Computed values

compound, space group, system, method, remark, result, experimental value
Ga2ZnSeSTe2, P1, -, DFT-PBEsol, -, frequency of the lowest Γ-point optical mode (negative values denote imaginary frequencies) 67.25 cm-1, -
ordered Sc2S0.5Se0.5Te2, Pm, -, HSE06+D3(BJ), -, computed electronic band gap 1.3 eV, -
TlCdCsF4, I4mm, -, GW (G0W0 from PBEsol), -, computed electronic band gap 6.2 eV, -
SnPb2CaTe4, P2/m, uniaxial [001] strain of +2.4%, DFT-HSE06, -, "computed min. direct gap 0.905 eV; E_strain 2.886 meV/atom; σ (uniaxial, tension positive) 1.160 GPa", -
IrLiSe2, P-3m1, -, DFT-r2SCAN, doubtful, average electron effective mass 0.35 m0, -
FeV2, Fddd, -, DFT-HSE06, -, frequency of the lowest Γ-point optical mode (negative values denote imaginary frequencies) 105.2 cm-1, -
La2AsS, P4/mmm, -, SevenNet-0 (machine-learned potential), without LO-TO splitting, highest-frequency Γ mode without LO–TO splitting 208 cm-1, -
AlMoNbW, P4mm, with the lattice vectors of TiNbMoAl, DFT-PBEsol, doubtful, unscreened plasma frequency along c 3.954 eV, -
Rb2NbSeBr3Cl2, Fmm2, -, DFT-r2SCAN, doubtful, average electron effective mass 1.81 m0, -
AsTe2, C2/m, -, DFT (LDA), without LO-TO splitting, highest-frequency Γ mode without LO–TO splitting 195 cm-1, -
rhombohedral FeBiO3, -, uniaxial [0001] strain of -1%, DFT-r2SCAN, -, magnetization M 0.0 Bohr magnetons per atom, "FeBiO3 (perovskite): saturation moment per atom = 0.01 μB (in a saturating field, 5 K, weak ferromagnetism of canted antiferromagnet, epitaxial film, SQUID magnetometry)"
Ga3N2As, P3m1, -, DFT-HSE06, without LO-TO splitting, highest-frequency Γ mode without LO–TO splitting 649 cm-1, -